{"compound": "triclinic Bi₂Ge₂S₅", "space_group": "P1̄", "method": "r2SCAN+rVV10", "calculated smallest direct band-gap energy Eg,dir [eV]": 0.82}
{"compound": "monoclinic Nb₁₂O₂₉", "method": "DFT-r2SCAN", "calculated density [g/cm³]": 4.55, "E_hull (compound itself excluded from the hull) [meV atom⁻¹]": -7, "cohesive energy of the solid [eV per atom]": 6.77, "N(EF) [per eV per atom]": 0.16}
{"compound": "rhombohedral CoAlO₃", "space_group": "R3c", "system": "temperature: 800", "method": "PET-MAD corrected by r2SCAN+U", "thermal expansion anisotropy (α_max − α_min along the cell axes) from 300 K to 800 K in MD with a DFT-corrected potential [×10⁻⁶ K⁻¹]": 0.1}
{"compound": "Sb2O3", "space_group": "Pccn", "method": "r2SCAN+U+rVV10", "total magnetic moment per atom [μB/atom]": 0.00}
{"compound": "Lu2MoO6", "space_group": "C2/c", "method": "DFT-r2SCAN", "calculated smallest direct band-gap energy Eg,dir [eV]": 2.05}
{"compound": "orthorhombic KSrRhNbO₆", "space_group": "Fddd", "method": "DFT-PBEsol", "incompressibility [GPa]": 179}
{"compound": "Li2FeIn2O5", "space_group": "Cm", "system": "double counting: following, bands: pbesol, kelvin: 600", "method": "PBEsol+DMFT at 600 K, paramagnetic", "calculated energy gap of the paramagnetic state from dynamical mean-field theory [eV]": 1.2, "max. long-lived local moment mz (DMFT, PM phase) [Bohr magnetons]": 3.86, "maximum instantaneous local moment along a single axis (DMFT) [Bohr magnetons]": 3.88}
{"compound": "monoclinic ordered In₀.₅Ga₀.₅Sb", "space_group": "C2/m", "method": "r2SCAN+rVV10", "mean atomic volume [Å^3/atom]": 32.1}
{"compound": "tetragonal ZnScNb₂N₅", "space_group": "P4/mmm", "method": "DFT-r2SCAN", "formation energy from the elements [eV per atom]": -0.85}
{"compound": "hexagonal Zn₄TiO₅", "space_group": "P6₃/mmc", "method": "r2SCAN+U", "formation energy from the elements [eV per atom]": -1.81}
{"compound": "orthorhombic Ti₂Mo₃Al₅", "space_group": "Cmmm", "method": "DFT-r2SCAN", "mean atomic volume [Å^3/atom]": 15.4}
{"compound": "rhombohedral Mg₃IrO₆", "space_group": "R3̄", "method": "DFT-HSE06", "calculated energy gap [eV]": 2.01}
{"compound": "pyrochlore Cd₂Ta₂O₇", "system": "(110) slab", "method": "DFT-r2SCAN", "specific surface energy [J/m2]": 1.56}
{"compound": "ζ-V₄C₃", "method": "DFT-r2SCAN", "mean atomic volume [Å^3/atom]": 9.7}
{"compound": "orthorhombic Ba₃Zn₃N₄", "space_group": "Pnna", "method": "DFT-r2SCAN", "mean atomic volume [Å^3/atom]": 19.3}
{"compound": "orthorhombic SrSb₂Te₄", "space_group": "Cmcm", "method": "DFT-r2SCAN", "total magnetic moment per atom [μB/atom]": 0.00}